DFT results

According to r2SCAN, SrMnCuGe$_{2}$ in I$\bar{4}$m2 has an E$_{f}$ of -0.45 eV/atom.